Simulation summary

According to PBEsol on r2SCAN geometries, an extra Sn atom in amorphous LaAlO3 (charge +2, mean over cells) (remark: not checked against measurements; a learned potential made the glass; a lower path may be missing) has a barrier to migrate 10 Å from its lowest site of 2.60 eV.

According to HSE06 on r2SCAN geometries, an O atom (bonded to 1 In, 1 Ga and 1 Zn at 1.80 to 2.15 Å) in non-crystalline In–Ga–Zn oxide with [In]:[Ga]:[Zn] = 4:1:1 (defect-free, melt-quenched sample 6) (remark: such values missed their lab check; a learned potential made the glass) has a quadrupole coupling C_Q of ¹⁷O of 6.01 MHz.

At the DD-r2SCAN level, a pair made of a substitutional sulfur impurity at the oxygen site and a fluorine interstitial defect in monoclinic HfO2 (lowest-energy configuration for each charge state) (remark: not checked against measurements) shows a transition level above valence band (+1/-1) of 3.13 eV, a pressure coefficient of the transition level's height above the valence band (+1/-1) of -22 meV/GPa and a pressure coefficient of the transition level's depth below the conduction band (+1/-1) of 30 meV/GPa.

According to r2SCAN ΔSCF on r2SCAN+rVV10 geometries, a Br atom (bonded to In; accepting an H bond from O; one of 3 alike) of intact adsorbed InBr3 on OH-terminated α-cristobalite SiO2(101) bearing 4.9 single Si–OH groups per square nanometer (adsorption density 0.61 nm⁻²) (remark: its lab check passed, but had no case like this) has a core-level Br 3d5/2 binding energy (from the vacuum level of the adsorbate-free surface, calibrated to one measured line) of 75.13 eV.

At the HSE06 ΔSCF on r2SCAN+rVV10 geometries level, a surface O atom (bonded to 3 Zr, and to Zr of the adsorbate; 0.3 Å below the adsorbate-free surface's top heavy atom) beside intact adsorbed ZrCp(NMe2)3 on bare monoclinic ZrO2(-111) (coverage 0.75 per nm²) (remark: its lab check passed, but had no case like this) shows a core-level O 1s binding energy (from the vacuum level of the adsorbate-free surface, calibrated to one measured line) of 535.42 eV and a core-level O 1s binding-energy shift (relative to the substrate's own line) of 0.24 eV.

At the optB86b-vdW on r2SCAN geometries level, sodium diffusion by exchange with a vacancy in Ta2AlC (tantalum aluminum carbide) (space group P63/mmc) (substituting for Al, as a complex with a vacant Al site) (remark: the same calculation in r2SCAN missed its lab check; diffusion in real samples may be far faster) shows an activation energy of diffusion with equilibrium vacancies (against bulk Al) of 3.86 eV.

According to DFT-r2SCAN, a near-interface V_O–Cl defect in the o-HfO2(100)/a-SiO2 stack (within orthorhombic-phase HfO2 at a distance of 0.7 Å from interface 1) (remark: one site in one model; a metastable level in HSE06; the same calculation in HSE06 missed its lab check) has a transition level above valence band of orthorhombic HfO2 (+1/0) of 4.74 eV and a transition level above valence band of orthorhombic HfO2 (0/-1) of 4.65 eV.

According to BEEF-vdW on rescaled rev-vdW-DF2 geometries, the (100) face of molybdenum with one rhodium atom incorporated substitutionally in its first atomic layer (remark: the same calculation in rev-vdW-DF2 missed its lab check on pure metals) has a substitution energy (Rh taken from solid Rh, Mo returned to solid Mo) of -1.18 eV and a segregation energy (from the like site 4.6 Å deep, negative if this site is favored) of -1.54 eV.

According to LAK on r2SCAN geometries, an O atom (of a hydroxyl; neighbours In at 2.15 Å (which has 6 O), In at 2.17 Å (5 O), In at 2.40 Å (6 O); H at 0.994 Å; 0.99 Å from the defect) at interstitial H (charge +1; as a hydroxyl; nearest metals In at 2.6 Å, Ga at 2.6 Å, In at 2.7 Å, In at 3.1 Å and In at 3.2 Å) in non-crystalline In–Ga–Zn oxide with [In]:[Ga]:[Zn] = 2:1:3 (remark: such values missed their lab check; a learned potential made the glass; includes a lasting rearrangement of the glass) has a quadrupole coupling C_Q of ¹⁷O of -4.94 MHz and a field-gradient asymmetry η of 0.45.

According to RPBE//r2SCAN+rVV10, the reaction O-H* + O-GaMe2* → (O)2GaMe* + CH4 (later ligand exchange; following O-H* + GaMe3 → O-GaMe2* + CH4; the grafted Ga is bonded to two O of the surface) on amorphous InGaZnO4 with an areal OH density of 6.9 groups/nm² (surface cell area 1.16 nm²) (remark: r2SCAN+rVV10 missed its lab check on barriers; one patch of a glass that a learned potential made; other bonds change too; the ligand first passes to the surface, so it's no direct exchange) has an activation barrier (largest rise from a minimum to a saddle) of 1.87 eV and a reverse barrier (largest rise from a minimum to a saddle) of 1.43 eV.

At the DFT-PBEsol level, the band of the O-H stretch of hydrogen-bonded OH bonded to Hf and Si (one mode per cell) at the reacting site after the step O-H* + HfCl4 → O-HfCl3* + HCl on OH-terminated 4H-SiC(0001) (one OH per surface Si atom) (1.0 nm² supercell) (remark: an idealized termination; the product may have lower forms) shows a mean length of the stretching bonds of 0.998 Å.

At the ωB97X-D3(BJ) level, the saddle point for gas-phase formation of Ti(SiCl2CH3)Cl3 from Ti(CH3)Cl3 and SiCl2 by insertion (on the singlet potential energy surface) shows a magnitude of the imaginary frequency of 83 cm-1 and a total Hirshfeld charge on the first reactant's atoms of 0.00 e.

At the ωB97M-V/SMD//B3LYP-D4 with no outer waters level, aqueous [MoO2(C2HO4)2(C2H2O4)] (distorted octahedral, singlet, ligand bound by 4 carboxyl O, protonated at carboxyl O ×4; ligand, in any protonation state: oxalate) shows an intrinsic atomic orbital charge on Mo of 1.87 e, an intrinsic atomic orbital charge on the C2H2O4 ligand of 0.07 e, a mean intrinsic atomic orbital charge per C2HO4 ligand of -0.47 e, a mean intrinsic atomic orbital charge per oxo ligand of -0.50 e and an intrinsic atomic orbital charge on the most positive H of 0.458 e.

At the DD-PBE0 on HSE06 geometries level, a pair made of a substitutional carbon impurity at the nitrogen site and a substitutional magnesium impurity at the boron site in c-BN (charge -1, spin 1/2, about C3v symmetry, nucleus: Mg with 3 N at 1.83 Å and 1 C at 1.88 Å, part of the defect, 1.88 Å from the atom with the most spin) (remark: the isotropic part lacks core polarization) shows an isotropic ²⁵Mg hyperfine coupling a of -36.3 MHz and an axial ²⁵Mg hyperfine coupling b (A∥ = a + 2b) of -6.91 MHz.

At the HSE06 + transition-state theory with r2SCAN prefactors level, amorphous indium tungsten oxide (In:W = 5:1 in atomic ratio) with interstitial hydrogen (mean value over the sites) (remark: a learned potential made the glass; not checked against measurements) shows a log10 of the lowest-barrier hop's rate per second (charge +1, the proton moves to another O, at 100 °C) of 3.2.

At the PBEsol on HSE06 geometries level, Si on Al's site next to a vacancy of Al in wurtzite AlN (space group P63mc) (charge 0, spin 1, about C1 symmetry, nucleus: Al with 4 N at 1.87 to 1.90 Å, 1.87 Å from the atom with the most spin) (remark: the isotropic part lacks core polarization) shows an isotropic ²⁷Al hyperfine coupling a of -11.6 MHz and an axial ²⁷Al hyperfine coupling b (A∥ = a + 2b) of 0.40 MHz.

According to DD-PBE0 on HSE06 geometries, a pair made of substitutional platinum and a lithium interstitial defect in c-Si (charge -1, spin 1, about Cs symmetry, nucleus: Si with 1 Pt at 2.33 Å, 3 Si at 2.34 to 2.35 Å and 1 Li at 2.63 Å, 2.33 Å from the atom with the most spin) (remark: the ground state is unsure; sensitive to the k-mesh; rough, as it's sensitive to the k-mesh; the isotropic part lacks core polarization) has an isotropic ²⁹Si hyperfine coupling a of -3.15 MHz and an axial ²⁹Si hyperfine coupling b (A∥ = a + 2b) of -5.10 MHz.

According to r2SCAN+rVV10//rev-vdW-DF2, the reaction Sc(CH3C(O)CHC(CH2)O)* → Sc* + CH3C(O)CHC(CH2)O* on Sc/Si-terminated ScSi(010) (axes c < a < b) (remark: the same calculation in rev-vdW-DF2 missed its lab check; the saddle has no imaginary mode on a rigid slab) has an activation barrier from the adsorbed reactant of 1.96 eV.

At the r2SCAN+rVV10//rev-vdW-DF2 level, the reaction 1/3 Al(CH3)3(g) + CoCl2(g) → Co(s) + 1/3 AlCl3(g) + CH3Cl(g) (remark: this method missed its lab check, putting depositions too far uphill) shows an electronic reaction energy of -1.73 eV, a reaction free energy with each gas at 1 bar (200 °C) of -1.43 eV, a reaction free energy with each gas at 1 bar (300 °C) of -1.37 eV and a reaction free energy with each gas at 1 bar (400 °C) of -1.31 eV.

According to dielectric-dependent range-separated hybrid r2SCAN, substitutional P at the S site in a freestanding 2H-MoS2 monolayer under a tensile biaxial strain of 2% (remark: such values missed their lab check) has a transition level above valence band (+1/0) of -0.02 eV, a transition level below conduction band (+1/0) of 2.26 eV, a transition level relative to the vacuum level (+1/0) of -6.53 eV, a transition level above valence band (0/-1) of 0.93 eV, a transition level below conduction band (0/-1) of 1.30 eV and a transition level relative to the vacuum level (0/-1) of -5.57 eV.

At the LAK on r2SCAN geometries level, an O atom (bonded to 3 Ga; 2.88 Å from the defect) at an O vacancy holding one H (charge -1; as H on metal; the missing O was bonded to 3 Ga; nearest metals Ga at 1.6 Å, Ga at 1.7 Å, Ga at 2.2 Å, Zn at 3.3 Å and Ga at 3.5 Å) in non-crystalline Ga-Zn oxide of metal composition Ga:Zn = 2:1 (remark: such values missed their lab check; a learned potential made the glass; metals trap two of the electrons) shows a quadrupole coupling C_Q of ¹⁷O of 4.98 MHz.

According to PBEsol ΔSCF on r2SCAN+rVV10 geometries, a C atom (in C9H24HfN3; bonded to 3 H and N; 2.5 Å above the adsorbate-free surface's top heavy atom) of the adsorbed product of the step O-H* + Hf(NEtMe)4 → O-Hf(NEtMe)3* + HNEtMe on hydroxylated wurtzite ZnO(10-10) (OH_t 3.0 nm⁻², OH_br 3.0 nm⁻², H2O 3.0 nm⁻²) (adsorption density 0.75 nm⁻²) (remark: its lab check passed, but had no case like this; the product may have lower forms) has a core-level C 1s binding energy (from the vacuum level of the adsorbate-free surface, calibrated to one measured line) of 290.10 eV.

According to PBEsol on HSE06 geometries, a substitutional molybdenum impurity at the titanium site in tetragonal SrTiO3 (space group I4/mcm) (charge +1, spin 1/2, about C1 symmetry, nucleus: O with 1 Ti at 1.91 Å, 1 Mo at 2.02 Å and 2 Sr at 2.71 to 2.74 Å, 2.02 Å from the atom with the most spin) (remark: some of the distortion may be the host's own) has an isotropic ¹⁷O hyperfine coupling a of 3.00 MHz, an axial ¹⁷O hyperfine coupling b (A∥ = a + 2b) of -2.47 MHz, a quadrupole coupling eQVzz/h of ¹⁷O of -1.20 MHz and a net spin on the atom (in its Voronoi cell) of 0.028 electrons.

According to LC-ωPBE-D3(BJ)/SMD//B3LYP-D4, the acetic acid attack in water that cleaves the Hf–O bond of a Hf(OH)3-OHf(OH)3 cluster used to model HfO2 (3 additional explicit waters, etchant concentration 1 mol/L, via initial coordination of the entering group to the metal) (remark: this method missed its lab check; includes the metal's uptake of water; the metal may hold too few waters; forms with a further bridge, which can be much lower, were left out) has a Gibbs energy of the first transition state relative to the separated reactants (Hf-O forms, 25 °C) of -83.5 kJ/mol.

At the DFT-r2SCAN level, ideal, defect-free bcc W (tension normal to (112) at 0 K, lateral lattice fixed, no shear, smallest cell so no slip is possible, tensile stress positive) shows a normal stress (at 0% strain) of -0.2 GPa, a normal stress (at 3% strain) of 13.9 GPa, a normal stress (at 6% strain) of 25.0 GPa, a normal stress (at 9% strain) of 33.7 GPa, a normal stress (at 12% strain) of 39.4 GPa and a normal stress (at 15% strain) of 43.2 GPa.

At the harmonic transition-state theory on RPBE//rev-vdW-DF2 level, Si3H8* → SiH3SiH2SiH2* + H* on Co/Si-terminated CoSi(100) with 3.4 preadsorbed CH2CHCH2 per nm² (1.17 nm² surface supercell) (remark: the layer rearranges into a higher form than its reference, and a lower one may exist) shows a log10 of the reaction probability per collision from the gas (300 °C, if the layer doesn't block it) of -11.7.

According to HSE06 ΔSCF on r2SCAN geometries, a Ga atom (with a share of the trapped electrons; neighbours O at 1.84, 1.85 and 1.86 Å; nearest metal Ga at 2.43 Å; 1.61 Å from the defect) at an O vacancy (charge 0; the missing O was bonded to 2 Ga and 1 Zn; nearest metals Ga at 1.5 Å, Ga at 1.6 Å, Zn at 2.4 Å, Ga at 3.3 Å and Zn at 3.5 Å) in amorphous In-Ga-Zn oxide (In:Ga:Zn = 1:3:6) (remark: not checked against measurements; a learned potential made the glass) has a core-level Ga 2p binding-energy shift (relative to its element's mean in the defect-free film) of -0.64 eV.

At the DFT-r2SCAN level, a pair made of a substitutional oxygen impurity at the nitrogen site and a hydrogen interstitial defect in wurtzite GaN (total magnetization (μB): 0 for q = +2, 1 for q = +1, metastable minimum for q = +2) (remark: one charge is never the lowest (negative U); the pair isn't bound at some charges) shows a mass-weighted displacement ΔQ between the charge states (+2/+1) of 3.75 amu^½ Å and a largest displacement of an atom between the charge states (+2/+1) of 0.38 Å.

At the DFT-r2SCAN level, Lu-doped wurtzite GaN with Lu on 33.3% of cation sites ((0001)-oriented film at +2% biaxial strain, single Ga32Lu16N48 special quasirandom structure) (remark: not checked against measurements) shows an electromechanical coupling kt² of 16.4 %.

According to PBEsol ΔSCF on r2SCAN+rVV10 geometries, a Ti atom (bonded to 4 F, and to 3 O of the surface) of intact adsorbed TiF4 on Al2O3(0001) (α phase, clean surface) (adsorption density 0.73 nm⁻²) (remark: its lab check passed, but had no case like this; partly dissociated, with a bond stretched by over 18%; its calibration, in a metal, may not carry over; less sure, as electrons probably drifted into a level that the hole pulls down; less sure for a transition metal in a compound) has a core-level Ti 2p3/2 binding energy (from the vacuum level of the adsorbate-free surface, calibrated to one measured line) of 463.95 eV.

According to HISS, O_i near the Al2O3/Al0.25Ga0.75N(0001) interface (0.9 Å into the amorphous Al2O3 from interface 1, the Ga face, (0001), of Al0.25Ga0.75N against Al2O3, bonded to 3 Al at charge +1, bonded to 3 Al at charge -2, Fermi level at the VBM of Al0.25Ga0.75N, against O2 molecules) (remark: one site in one model; the defect moves or rebonds away from this site; its depth differs with its charge; not checked against measurements) has a formation energy (charge +1) of -0.21 eV.

According to r2SCAN with half a core hole, an O atom (neighbours Ga at 1.81 Å (which has 4 O), Ga at 1.83 Å (4 O)) in amorphous Ga2O3 (defect-free, quenched sample 5, 1 eV broadening, energy scale calibrated to ZnO's measured peak) (remark: not checked against measurements; a learned potential made the glass) has a peak cross-section of the O K-edge absorption (1st of 3 peaks) of 1.20 Mb, a peak cross-section of the O K-edge absorption (2nd of 3 peaks) of 0.89 Mb and a peak cross-section of the O K-edge absorption (3rd of 3 peaks) of 0.43 Mb.